Relaxed structures from a DFT study of the reaction O-H* + InMe3 → O-InMe2* + CH4 (first ligand exchange) on Ge(100)-(2×1), with one OH and one H on each dimer, and every OH on the same side of the row

They can include metastable forms and reference structures, such as a clean host or a free molecule. Learned potentials proposed many of the starting structures, and made any amorphous part.

A slab (C3Ge56H33InO4), relaxed in r2SCAN+rVV10 with the first 32 atoms held:
97
Lattice="11.3135 0 0 0 11.3135 0 0 0 27.5" pbc="T T F"
H 3.679 0.85 6.012
H 9.329 0.845 6
H 4.81 1.982 6.005
H 10.466 1.981 6.005
H 0.845 3.673 6
H 6.507 3.678 6.011
H 1.98 4.81 6.005
H 7.639 4.811 6.005
H 3.673 6.502 6
H 9.335 6.507 6.012
H 4.809 7.637 6.005
H 10.467 7.639 6.005
H 0.85 9.335 6.012
H 6.502 9.33 6
H 1.982 10.467 6.005
H 7.637 10.466 6.005
Ge 2.828 0 6.94
Ge 8.485 0 6.94
Ge 0 2.828 6.94
Ge 5.657 2.828 6.94
Ge 2.828 5.657 6.94
Ge 8.485 5.657 6.94
Ge 0 8.485 6.94
Ge 5.657 8.485 6.94
Ge 1.414 1.414 8.354
Ge 7.071 1.414 8.354
Ge 4.243 4.243 8.354
Ge 9.899 4.243 8.354
Ge 1.414 7.071 8.354
Ge 7.071 7.071 8.354
Ge 4.243 9.899 8.354
Ge 9.899 9.899 8.354
Ge 11.295 0.023 9.762
Ge 2.804 2.847 9.761
Ge 8.515 2.816 9.759
Ge 0.007 5.633 9.761
Ge 5.638 5.682 9.761
Ge 2.856 8.476 9.761
Ge 8.46 8.504 9.763
Ge 5.671 11.28 9.758
Ge 4.227 1.392 11.084
Ge 7.093 4.264 11.089
Ge 9.883 7.062 11.1
Ge 1.431 9.919 11.096
Ge 1.398 4.234 11.245
Ge 4.255 7.087 11.249
Ge 9.904 1.419 11.251
Ge 7.059 9.886 11.255
Ge 5.701 2.784 12.39
Ge 0.033 8.461 12.419
Ge 2.818 0.019 12.513
Ge 8.463 5.683 12.519
Ge 11.307 2.829 12.733
Ge 2.819 5.669 12.659
Ge 8.482 11.308 12.68
Ge 5.653 8.488 12.752
Ge 4.327 4.146 13.847
Ge 9.993 9.814 13.915
Ge 7.007 1.474 13.996
Ge 9.819 4.32 14.033
Ge 1.356 7.139 13.998
Ge 1.463 1.36 14.096
Ge 7.129 7.026 14.13
Ge 4.158 9.977 14.054
Ge 3.435 2.346 15.21
Ge 6.141 5.037 15.199
Ge 5.156 0.524 15.282
Ge 7.967 3.319 15.277
Ge 10.833 6.161 15.275
Ge 9.113 7.989 15.263
Ge 2.296 8.99 15.29
Ge 0.494 10.74 15.263
H 5.419 8.323 16.433
H 5.524 0.23 16.741
H 8.29 2.947 16.73
H 11.226 5.815 16.718
H 2.624 8.593 16.734
O 3.302 3.197 16.816
O 5.406 5.284 16.858
O 9.006 8.754 16.89
O 11.249 11.137 16.918
H 4.688 4.643 17.019
H 10.563 10.506 17.181
H 8.532 5.834 17.365
H 6.522 9.262 17.447
H 2.969 2.64 17.528
H 8.652 8.135 17.544
C 5.678 8.572 17.468
H 4.82 9.075 17.915
C 8.209 5.968 18.403
In 6.138 6.71 18.522
H 8.24 4.983 18.873
H 8.958 6.583 18.909
H 3.791 6.062 19.789
C 4.837 5.922 20.066
H 5.022 4.856 20.207
H 5.002 6.422 21.021

A slab (C3Ge56H33InO4), relaxed in r2SCAN+rVV10 with the first 32 atoms held:
97
Lattice="11.3135 0 0 0 11.3135 0 0 0 27.5" pbc="T T F"
H 3.679 0.85 6.012
H 9.329 0.845 6
H 4.81 1.982 6.005
H 10.466 1.981 6.005
H 0.845 3.673 6
H 6.507 3.678 6.011
H 1.98 4.81 6.005
H 7.639 4.811 6.005
H 3.673 6.502 6
H 9.335 6.507 6.012
H 4.809 7.637 6.005
H 10.467 7.639 6.005
H 0.85 9.335 6.012
H 6.502 9.33 6
H 1.982 10.467 6.005
H 7.637 10.466 6.005
Ge 2.828 0 6.94
Ge 8.485 0 6.94
Ge 0 2.828 6.94
Ge 5.657 2.828 6.94
Ge 2.828 5.657 6.94
Ge 8.485 5.657 6.94
Ge 0 8.485 6.94
Ge 5.657 8.485 6.94
Ge 1.414 1.414 8.354
Ge 7.071 1.414 8.354
Ge 4.243 4.243 8.354
Ge 9.899 4.243 8.354
Ge 1.414 7.071 8.354
Ge 7.071 7.071 8.354
Ge 4.243 9.899 8.354
Ge 9.899 9.899 8.354
Ge 11.295 0.023 9.761
Ge 2.805 2.847 9.76
Ge 8.515 2.816 9.759
Ge 0.007 5.633 9.76
Ge 5.639 5.682 9.761
Ge 2.856 8.476 9.761
Ge 8.46 8.503 9.763
Ge 5.671 11.28 9.758
Ge 4.228 1.392 11.083
Ge 7.093 4.264 11.089
Ge 9.883 7.061 11.1
Ge 1.432 9.918 11.095
Ge 9.904 1.418 11.249
Ge 1.4 4.236 11.244
Ge 4.257 7.089 11.25
Ge 7.056 9.883 11.256
Ge 5.701 2.785 12.39
Ge 0.034 8.46 12.417
Ge 2.82 0.017 12.512
Ge 8.461 5.684 12.52
Ge 11.308 2.829 12.727
Ge 2.821 5.671 12.659
Ge 8.48 11.306 12.676
Ge 5.653 8.487 12.759
Ge 4.33 4.148 13.849
Ge 9.992 9.814 13.91
Ge 7.007 1.471 13.994
Ge 9.823 4.318 14.026
Ge 1.358 7.14 13.998
Ge 1.463 1.362 14.089
Ge 7.13 7.025 14.139
Ge 4.156 9.978 14.058
Ge 3.431 2.348 15.206
Ge 6.152 5.024 15.201
Ge 5.155 0.527 15.283
Ge 7.978 3.31 15.272
Ge 10.836 6.156 15.273
Ge 9.12 7.987 15.261
Ge 2.288 8.996 15.291
Ge 0.487 10.747 15.258
H 5.206 8.18 16.35
H 5.524 0.244 16.744
H 8.299 2.946 16.727
H 11.224 5.811 16.718
H 2.606 8.603 16.738
O 3.291 3.194 16.814
O 5.439 5.233 16.876
O 9.028 8.751 16.89
O 11.239 11.152 16.909
H 4.7 4.613 17.021
H 6.53 9.123 17.062
H 10.558 10.515 17.175
C 5.648 8.524 17.291
H 8.555 5.86 17.443
H 2.949 2.636 17.521
H 8.69 8.131 17.551
H 4.912 9.155 17.792
C 8.184 6.014 18.462
In 6.11 6.748 18.486
H 8.195 5.039 18.954
H 8.907 6.642 18.992
H 3.881 5.622 19.592
C 4.758 6.086 20.047
H 5.23 5.358 20.707
H 4.412 6.926 20.651

A slab (C3Ge56H33InO4), relaxed in r2SCAN+rVV10 with the first 32 atoms held:
97
Lattice="11.3135 0 0 0 11.3135 0 0 0 27.5" pbc="T T F"
H 3.679 0.85 6.012
H 9.329 0.845 6
H 4.81 1.982 6.005
H 10.466 1.981 6.005
H 0.845 3.673 6
H 6.507 3.678 6.011
H 1.98 4.81 6.005
H 7.639 4.811 6.005
H 3.673 6.502 6
H 9.335 6.507 6.012
H 4.809 7.637 6.005
H 10.467 7.639 6.005
H 0.85 9.335 6.012
H 6.502 9.33 6
H 1.982 10.467 6.005
H 7.637 10.466 6.005
Ge 2.828 0 6.94
Ge 8.485 0 6.94
Ge 0 2.828 6.94
Ge 5.657 2.828 6.94
Ge 2.828 5.657 6.94
Ge 8.485 5.657 6.94
Ge 0 8.485 6.94
Ge 5.657 8.485 6.94
Ge 1.414 1.414 8.354
Ge 7.071 1.414 8.354
Ge 4.243 4.243 8.354
Ge 9.899 4.243 8.354
Ge 1.414 7.071 8.354
Ge 7.071 7.071 8.354
Ge 4.243 9.899 8.354
Ge 9.899 9.899 8.354
Ge 11.293 0.025 9.76
Ge 2.806 2.846 9.763
Ge 8.509 2.819 9.762
Ge 0.016 5.623 9.757
Ge 5.64 5.678 9.762
Ge 2.86 8.47 9.757
Ge 8.461 8.506 9.759
Ge 5.663 11.292 9.763
Ge 4.227 1.409 11.107
Ge 7.081 4.255 11.102
Ge 9.886 7.052 11.079
Ge 1.435 9.917 11.081
Ge 9.905 1.426 11.249
Ge 4.251 7.075 11.248
Ge 7.058 9.896 11.245
Ge 1.406 4.229 11.254
Ge 5.684 2.805 12.442
Ge 0.043 8.446 12.387
Ge 2.803 0.017 12.511
Ge 8.477 5.676 12.5
Ge 8.474 0.012 12.674
Ge 11.307 2.827 12.742
Ge 2.833 5.648 12.679
Ge 5.653 8.491 12.725
Ge 4.319 4.151 13.944
Ge 9.994 9.805 13.858
Ge 7.011 1.482 14.025
Ge 9.816 4.319 14.036
Ge 1.357 7.133 13.982
Ge 4.169 9.982 14.026
Ge 1.46 1.355 14.117
Ge 7.123 7.018 14.079
Ge 9.097 7.989 15.197
Ge 0.495 10.684 15.227
Ge 5.163 0.506 15.296
Ge 3.422 2.304 15.275
Ge 7.958 3.348 15.289
Ge 6.155 5.096 15.256
Ge 10.823 6.176 15.259
Ge 2.326 8.97 15.269
H 0.322 2.675 16.635
H 5.524 0.149 16.742
H 8.309 2.993 16.736
H 11.196 5.881 16.718
H 2.659 8.589 16.718
O 8.987 8.811 16.816
O 5.654 5.549 16.917
O 11.092 10.825 16.907
O 3.238 2.885 16.965
H 10.39 10.146 16.985
H 8.155 0.421 17.21
H 2.311 3.028 17.198
H 5.02 4.905 17.258
H 8.638 8.256 17.522
C 11.278 2.885 17.65
H 10.531 3.675 17.571
C 8.345 0.6 18.272
H 0.784 3.27 18.265
In 10.459 1.061 18.564
H 7.7 1.418 18.598
H 8.061 11.015 18.822
H 1.367 0.291 19.983
C 0.299 0.178 20.174
H 0.073 10.428 20.269
H 0.072 0.657 21.128

A slab (C3Ge56H33InO4), relaxed in r2SCAN+rVV10 with the first 32 atoms held:
97
Lattice="11.3135 0 0 0 11.3135 0 0 0 27.5" pbc="T T F"
H 3.678 0.85 6.012
H 9.329 0.845 6
H 4.81 1.982 6.005
H 10.466 1.981 6.005
H 0.845 3.673 6
H 6.507 3.678 6.011
H 1.98 4.81 6.005
H 7.639 4.81 6.005
H 3.673 6.502 6
H 9.335 6.507 6.012
H 4.809 7.638 6.005
H 10.467 7.639 6.005
H 0.85 9.335 6.012
H 6.502 9.33 6
H 1.982 10.467 6.005
H 7.637 10.466 6.005
Ge 2.828 0 6.94
Ge 8.485 0 6.94
Ge 0 2.828 6.94
Ge 5.657 2.828 6.94
Ge 2.828 5.657 6.94
Ge 8.485 5.657 6.94
Ge 0 8.485 6.94
Ge 5.657 8.485 6.94
Ge 1.414 1.414 8.354
Ge 7.071 1.414 8.354
Ge 4.243 4.243 8.354
Ge 9.899 4.243 8.354
Ge 1.414 7.071 8.354
Ge 7.071 7.071 8.354
Ge 4.243 9.899 8.354
Ge 9.899 9.899 8.354
Ge 11.289 0.019 9.76
Ge 8.492 2.805 9.76
Ge 2.81 2.854 9.76
Ge 0.027 5.648 9.76
Ge 5.632 5.676 9.763
Ge 2.843 8.453 9.758
Ge 8.466 8.508 9.761
Ge 5.687 11.301 9.759
Ge 4.265 1.436 11.089
Ge 7.054 4.233 11.099
Ge 9.916 7.09 11.095
Ge 1.399 9.878 11.083
Ge 9.883 1.407 11.244
Ge 1.427 4.259 11.248
Ge 7.076 9.904 11.25
Ge 4.229 7.058 11.255
Ge 8.517 5.632 12.417
Ge 2.873 11.27 12.39
Ge 5.634 2.854 12.519
Ge 11.304 8.503 12.511
Ge 8.478 0.001 12.73
Ge 11.305 2.841 12.658
Ge 5.653 8.48 12.679
Ge 2.824 5.66 12.753
Ge 1.499 1.318 13.847
Ge 7.164 6.986 13.912
Ge 6.992 1.491 14.031
Ge 9.841 4.311 13.997
Ge 4.177 9.958 13.996
Ge 4.301 4.198 14.13
Ge 1.329 7.15 14.053
Ge 9.948 9.846 14.091
Ge 3.317 2.207 15.196
Ge 0.603 10.833 15.208
Ge 5.141 0.488 15.276
Ge 8.006 3.332 15.275
Ge 6.286 5.16 15.261
Ge 10.779 6.163 15.288
Ge 8.978 7.914 15.259
Ge 2.325 9.011 15.282
H 2.596 5.488 16.413
H 5.463 0.12 16.731
H 8.397 2.987 16.718
H 11.106 5.764 16.732
H 2.692 8.718 16.741
O 0.465 0.37 16.813
O 2.592 2.451 16.86
O 6.18 5.923 16.889
O 8.417 8.319 16.91
H 1.867 1.818 17.02
H 7.735 7.685 17.178
H 5.714 3.027 17.419
C 2.841 5.746 17.449
H 3.685 6.437 17.432
H 5.835 5.301 17.545
H 0.117 11.129 17.52
H 1.977 6.254 17.879
C 5.371 3.174 18.45
In 3.291 3.895 18.524
H 5.409 2.198 18.938
H 6.102 3.81 18.958
H 0.928 3.151 19.699
C 1.961 3.116 20.049
H 2.214 2.083 20.291
H 2.022 3.704 20.966

A slab (Ge56H24O4), relaxed in r2SCAN+rVV10 with the first 32 atoms held:
84
Lattice="11.3135 0 0 0 11.3135 0 0 0 27.5" pbc="T T F"
H 3.678 0.85 6.012
H 9.329 0.845 6
H 4.81 1.982 6.005
H 10.466 1.981 6.005
H 0.845 3.673 6
H 6.507 3.678 6.011
H 1.98 4.81 6.005
H 7.639 4.81 6.005
H 3.673 6.502 6
H 9.335 6.507 6.012
H 4.809 7.638 6.005
H 10.467 7.639 6.005
H 0.85 9.335 6.012
H 6.502 9.33 6
H 1.982 10.467 6.005
H 7.637 10.466 6.005
Ge 2.828 0 6.94
Ge 8.485 0 6.94
Ge 0 2.828 6.94
Ge 5.657 2.828 6.94
Ge 2.828 5.657 6.94
Ge 8.485 5.657 6.94
Ge 0 8.485 6.94
Ge 5.657 8.485 6.94
Ge 1.414 1.414 8.354
Ge 7.071 1.414 8.354
Ge 4.243 4.243 8.354
Ge 9.899 4.243 8.354
Ge 1.414 7.071 8.354
Ge 7.071 7.071 8.354
Ge 4.243 9.899 8.354
Ge 9.899 9.899 8.354
Ge 11.294 0.023 9.76
Ge 2.806 2.848 9.76
Ge 8.513 2.816 9.759
Ge 0.013 5.629 9.758
Ge 5.637 5.679 9.76
Ge 2.856 8.473 9.761
Ge 8.462 8.505 9.76
Ge 5.669 11.286 9.761
Ge 4.229 1.403 11.092
Ge 7.086 4.257 11.089
Ge 9.886 7.056 11.089
Ge 1.427 9.915 11.092
Ge 9.908 1.423 11.248
Ge 1.405 4.234 11.247
Ge 4.251 7.079 11.25
Ge 7.063 9.892 11.25
Ge 5.691 2.799 12.415
Ge 0.031 8.452 12.413
Ge 2.809 0.021 12.504
Ge 8.467 5.675 12.498
Ge 8.485 0.004 12.676
Ge 11.31 2.832 12.732
Ge 2.825 5.656 12.675
Ge 5.662 8.481 12.732
Ge 4.344 4.166 13.903
Ge 9.98 9.799 13.902
Ge 7.018 1.486 14.003
Ge 9.818 4.325 14.023
Ge 1.345 7.124 13.999
Ge 4.168 9.975 14.018
Ge 1.467 1.365 14.102
Ge 7.132 7.01 14.092
Ge 3.442 2.337 15.225
Ge 0.496 10.704 15.222
Ge 5.164 0.511 15.265
Ge 7.967 3.341 15.281
Ge 6.152 5.086 15.265
Ge 10.805 6.175 15.28
Ge 9.058 7.989 15.262
Ge 2.319 8.977 15.264
H 5.521 0.173 16.722
H 8.336 2.948 16.719
H 11.204 5.801 16.715
H 2.659 8.615 16.719
O 3.27 3.095 16.867
O 5.549 5.448 16.91
O 8.681 8.592 16.904
O 11.047 10.887 16.86
H 4.843 4.822 17.128
H 9.299 9.304 17.124
H 3.137 2.447 17.566
H 0.375 11.04 17.56

A slab (Ge56H24O4), relaxed in r2SCAN+rVV10 with the first 32 atoms held:
84
Lattice="11.3135 0 0 0 11.3135 0 0 0 27.5" pbc="T T F"
H 3.678 0.85 6.012
H 9.329 0.845 6
H 4.81 1.982 6.005
H 10.466 1.981 6.005
H 0.845 3.673 6
H 6.507 3.678 6.011
H 1.98 4.81 6.005
H 7.639 4.81 6.005
H 3.673 6.502 6
H 9.335 6.507 6.012
H 4.809 7.638 6.005
H 10.467 7.639 6.005
H 0.85 9.335 6.012
H 6.502 9.33 6
H 1.982 10.467 6.005
H 7.637 10.466 6.005
Ge 2.828 0 6.94
Ge 8.485 0 6.94
Ge 0 2.828 6.94
Ge 5.657 2.828 6.94
Ge 2.828 5.657 6.94
Ge 8.485 5.657 6.94
Ge 0 8.485 6.94
Ge 5.657 8.485 6.94
Ge 1.414 1.414 8.354
Ge 7.071 1.414 8.354
Ge 4.243 4.243 8.354
Ge 9.899 4.243 8.354
Ge 1.414 7.071 8.354
Ge 7.071 7.071 8.354
Ge 4.243 9.899 8.354
Ge 9.899 9.899 8.354
Ge 11.292 0.02 9.76
Ge 8.503 2.807 9.759
Ge 2.808 2.85 9.76
Ge 0.022 5.639 9.76
Ge 5.635 5.678 9.76
Ge 2.846 8.464 9.76
Ge 8.465 8.507 9.76
Ge 5.679 11.296 9.759
Ge 4.248 1.421 11.091
Ge 7.07 4.242 11.091
Ge 9.906 7.078 11.091
Ge 1.413 9.899 11.092
Ge 9.896 1.411 11.249
Ge 1.415 4.243 11.249
Ge 4.238 7.067 11.249
Ge 7.071 9.9 11.248
Ge 8.503 5.646 12.447
Ge 2.846 11.303 12.448
Ge 5.66 2.831 12.47
Ge 0.004 8.487 12.471
Ge 8.483 -0.001 12.71
Ge 11.311 2.828 12.698
Ge 2.825 5.656 12.712
Ge 5.653 8.484 12.696
Ge 1.494 1.338 13.975
Ge 6.998 1.485 14.015
Ge 4.311 4.173 14.024
Ge 9.832 4.311 14.011
Ge 7.151 6.995 13.972
Ge 1.34 7.141 14.018
Ge 9.967 9.831 14.024
Ge 4.175 9.967 14.011
Ge 3.363 2.281 15.249
Ge 6.218 5.133 15.24
Ge 9.015 7.939 15.248
Ge 0.559 10.79 15.241
Ge 5.146 0.506 15.275
Ge 7.978 3.337 15.273
Ge 10.798 6.166 15.277
Ge 2.321 8.995 15.274
H 5.517 0.133 16.719
H 8.349 2.973 16.719
H 11.161 5.799 16.724
H 2.69 8.636 16.722
O 0.228 0.123 16.891
O 2.929 2.82 16.908
O 5.889 5.786 16.888
O 8.576 8.471 16.908
H 2.278 2.227 17.303
H 7.917 7.881 17.292
H 5.345 5.187 17.411
H 10.992 10.838 17.408

A slab (C2Ge56H29InO4), relaxed in r2SCAN+rVV10 with the first 32 atoms held:
92
Lattice="11.3135 0 0 0 11.3135 0 0 0 27.5" pbc="T T F"
H 3.679 0.85 6.012
H 9.329 0.845 6
H 4.81 1.982 6.005
H 10.466 1.981 6.005
H 0.845 3.673 6
H 6.507 3.678 6.011
H 1.98 4.81 6.005
H 7.639 4.811 6.005
H 3.673 6.502 6
H 9.335 6.507 6.012
H 4.809 7.637 6.005
H 10.467 7.639 6.005
H 0.85 9.335 6.012
H 6.502 9.33 6
H 1.982 10.467 6.005
H 7.637 10.466 6.005
Ge 2.828 0 6.94
Ge 8.485 0 6.94
Ge 0 2.828 6.94
Ge 5.657 2.828 6.94
Ge 2.828 5.657 6.94
Ge 8.485 5.657 6.94
Ge 0 8.485 6.94
Ge 5.657 8.485 6.94
Ge 1.414 1.414 8.354
Ge 7.071 1.414 8.354
Ge 4.243 4.243 8.354
Ge 9.899 4.243 8.354
Ge 1.414 7.071 8.354
Ge 7.071 7.071 8.354
Ge 4.243 9.899 8.354
Ge 9.899 9.899 8.354
Ge 11.291 0.023 9.76
Ge 2.809 2.847 9.763
Ge 8.505 2.812 9.76
Ge 0.022 5.63 9.758
Ge 5.636 5.678 9.761
Ge 2.853 8.466 9.757
Ge 8.463 8.507 9.76
Ge 5.669 11.297 9.763
Ge 4.236 1.414 11.107
Ge 7.07 4.244 11.096
Ge 9.903 7.068 11.083
Ge 1.425 9.906 11.084
Ge 9.898 1.421 11.249
Ge 4.241 7.07 11.25
Ge 7.064 9.9 11.244
Ge 1.413 4.236 11.253
Ge 0.028 8.468 12.432
Ge 2.818 0 12.481
Ge 5.67 2.82 12.468
Ge 8.494 5.657 12.461
Ge 8.479 0.003 12.691
Ge 0.005 2.821 12.717
Ge 2.828 5.653 12.704
Ge 5.646 8.495 12.705
Ge 10.015 9.849 13.939
Ge 1.459 1.32 14.046
Ge 7.004 1.478 14.026
Ge 4.317 4.17 14.004
Ge 9.828 4.312 14.011
Ge 7.131 7.002 14.003
Ge 1.357 7.149 14.012
Ge 4.16 9.968 14.023
Ge 3.362 2.297 15.244
Ge 9.064 7.968 15.151
Ge 5.136 0.512 15.279
Ge 7.98 3.338 15.281
Ge 6.204 5.118 15.253
Ge 10.811 6.168 15.263
Ge 2.308 9.001 15.292
Ge 0.499 10.764 15.343
H 5.491 0.15 16.732
H 8.346 2.992 16.733
H 11.135 5.841 16.729
H 2.714 8.586 16.717
O 8.701 8.639 16.845
O 2.99 2.885 16.907
O 5.827 5.709 16.913
O 11.265 11.153 16.94
H 2.344 2.314 17.339
H 8.098 8.067 17.335
H 5.193 5.129 17.353
H 8.014 0.448 17.596
H 0.481 8.084 18.247
In 9.998 10.089 18.224
C 8.393 0.149 18.574
H 8.756 1.036 19.094
C 11.192 8.509 19.051
H 7.582 11.016 19.149
H 10.571 7.723 19.481
H 0.549 8.889 19.821

A slab (C2Ge56H29InO4), relaxed in r2SCAN+rVV10 with the first 32 atoms held:
92
Lattice="11.3135 0 0 0 11.3135 0 0 0 27.5" pbc="T T F"
H 3.679 0.85 6.012
H 9.329 0.845 6
H 4.81 1.982 6.005
H 10.466 1.981 6.005
H 0.845 3.673 6
H 6.507 3.678 6.012
H 1.98 4.81 6.005
H 7.639 4.811 6.005
H 3.673 6.502 6
H 9.335 6.507 6.012
H 4.809 7.637 6.005
H 10.467 7.639 6.005
H 0.85 9.335 6.012
H 6.502 9.33 6
H 1.982 10.467 6.005
H 7.637 10.466 6.005
Ge 2.828 0 6.94
Ge 8.485 0 6.94
Ge 0 2.828 6.94
Ge 5.657 2.828 6.94
Ge 2.828 5.657 6.94
Ge 8.485 5.657 6.94
Ge 0 8.485 6.94
Ge 5.657 8.485 6.94
Ge 1.414 1.414 8.354
Ge 7.071 1.414 8.354
Ge 4.243 4.243 8.354
Ge 9.899 4.243 8.354
Ge 1.414 7.071 8.354
Ge 7.071 7.071 8.354
Ge 4.243 9.899 8.354
Ge 9.899 9.899 8.354
Ge 11.294 0.022 9.762
Ge 2.806 2.848 9.763
Ge 8.512 2.813 9.76
Ge 0.016 5.628 9.759
Ge 5.637 5.679 9.76
Ge 2.852 8.474 9.759
Ge 8.461 8.507 9.761
Ge 5.668 11.29 9.76
Ge 4.228 1.402 11.097
Ge 7.079 4.25 11.092
Ge 9.894 7.065 11.087
Ge 1.43 9.916 11.097
Ge 4.246 7.078 11.245
Ge 7.062 9.898 11.249
Ge 9.904 1.419 11.252
Ge 1.404 4.234 11.254
Ge 5.682 2.799 12.429
Ge 0.032 8.46 12.425
Ge 2.807 0.024 12.508
Ge 8.477 5.671 12.484
Ge 8.478 0.004 12.689
Ge 0.005 2.815 12.734
Ge 2.831 5.656 12.68
Ge 5.644 8.497 12.721
Ge 4.297 4.124 13.925
Ge 9.993 9.819 13.921
Ge 6.988 1.466 14.021
Ge 9.823 4.316 14.013
Ge 1.361 7.138 14.004
Ge 4.162 9.989 14.031
Ge 1.485 1.365 14.107
Ge 7.139 7.032 14.06
Ge 6.176 5.063 15.167
Ge 9.099 7.975 15.23
Ge 5.127 0.529 15.304
Ge 7.976 3.324 15.274
Ge 10.825 6.156 15.266
Ge 2.303 9.002 15.279
Ge 0.491 10.753 15.268
Ge 3.375 2.353 15.356
H 5.555 0.11 16.72
H 8.321 3.004 16.735
H 11.179 5.813 16.722
H 2.671 8.608 16.722
O 3.028 2.986 16.926
O 5.597 5.406 16.913
O 8.888 8.691 16.883
O 11.215 11.104 16.922
H 5.205 6.287 16.958
H 10.51 10.48 17.146
H 8.722 8.022 17.555
H 2.57 6.114 17.919
H 6.297 2.309 18.051
In 4.226 4.028 18.276
C 2.981 5.685 18.835
C 5.759 2.678 18.924
H 5.308 1.827 19.434
H 2.149 5.337 19.447
H 3.522 6.455 19.385
H 6.467 3.164 19.594

A slab (C2Ge56H29InO4), relaxed in r2SCAN+rVV10 with the first 32 atoms held:
92
Lattice="11.3135 0 0 0 11.3135 0 0 0 27.5" pbc="T T F"
H 3.678 0.85 6.012
H 9.329 0.845 6
H 4.81 1.982 6.005
H 10.466 1.981 6.005
H 0.845 3.673 6
H 6.507 3.678 6.011
H 1.98 4.81 6.005
H 7.639 4.81 6.005
H 3.673 6.502 6
H 9.335 6.507 6.012
H 4.809 7.638 6.005
H 10.467 7.639 6.005
H 0.85 9.335 6.012
H 6.502 9.33 6
H 1.982 10.467 6.005
H 7.637 10.466 6.005
Ge 2.828 0 6.94
Ge 8.485 0 6.94
Ge 0 2.828 6.94
Ge 5.657 2.828 6.94
Ge 2.828 5.657 6.94
Ge 8.485 5.657 6.94
Ge 0 8.485 6.94
Ge 5.657 8.485 6.94
Ge 1.414 1.414 8.354
Ge 7.071 1.414 8.354
Ge 4.243 4.243 8.354
Ge 9.899 4.243 8.354
Ge 1.414 7.071 8.354
Ge 7.071 7.071 8.354
Ge 4.243 9.899 8.354
Ge 9.899 9.899 8.354
Ge 11.293 0.019 9.763
Ge 8.507 2.802 9.758
Ge 2.807 2.85 9.76
Ge 0.024 5.639 9.757
Ge 5.635 5.678 9.76
Ge 2.84 8.469 9.762
Ge 8.463 8.508 9.761
Ge 5.678 11.296 9.759
Ge 4.243 1.416 11.092
Ge 7.074 4.239 11.082
Ge 9.911 7.08 11.086
Ge 1.406 9.898 11.107
Ge 1.412 4.243 11.249
Ge 4.235 7.072 11.244
Ge 7.071 9.905 11.249
Ge 9.897 1.408 11.253
Ge 8.513 5.639 12.431
Ge 5.664 2.828 12.46
Ge 11.301 8.489 12.487
Ge 2.844 11.304 12.461
Ge 11.312 2.827 12.702
Ge 2.816 5.667 12.706
Ge 5.651 8.487 12.689
Ge 8.491 11.306 12.718
Ge 7.185 7.02 13.936
Ge 1.493 1.342 13.992
Ge 6.997 1.483 14.009
Ge 4.301 4.173 14.003
Ge 9.843 4.322 14.012
Ge 1.329 7.14 14.025
Ge 4.176 9.963 14.021
Ge 9.943 9.81 14.057
Ge 6.237 5.138 15.149
Ge 3.374 2.286 15.25
Ge 0.545 10.788 15.242
Ge 5.151 0.508 15.279
Ge 7.984 3.338 15.259
Ge 10.789 6.175 15.296
Ge 8.977 7.937 15.344
Ge 2.311 8.996 15.276
H 5.52 0.157 16.729
H 8.311 3.006 16.723
H 11.196 5.757 16.72
H 2.673 8.637 16.727
O 5.871 5.808 16.842
O 0.211 0.097 16.902
O 2.982 2.868 16.909
O 8.415 8.322 16.937
H 2.346 2.284 17.338
H 5.265 5.238 17.331
H 10.934 10.822 17.385
H 5.173 8.933 17.65
H 8.934 5.21 18.219
In 7.167 7.245 18.227
C 5.557 8.604 18.616
C 8.383 5.673 19.038
H 4.75 8.138 19.181
H 5.918 9.475 19.162
H 7.781 4.913 19.534
H 9.101 6.076 19.752
